Calculated properties

SrPtIn [P31m, No. 157] | DFT-PBEsol | density of states within about 0.4 eV of the Fermi level 0.503 states/eV per atom
RuAgBi₂O₆ [R3, No. 146] | N12 (remark: doubtful: the moment doesn't fit the electron count, so bands are partly filled on this k-mesh) | largest spin moment on one atom 0.783 μB
Co₄Pt₃Pd₂Ni [P4/mmm, No. 123] | DFT-PBEsol | lattice constant a 2.654 Å | lattice constant c 18.24 Å | density 14.12 g/cm³ | mean distance to the nearest neighbour 2.608 Å | shortest distance between two atoms 2.592 Å
(101)-oriented Ca₃Ga₂O₆ surface [I4/mmm, No. 139], 3.7-Å-thick slab | hybrid DFT (HSE06) | electron affinity 2.84 eV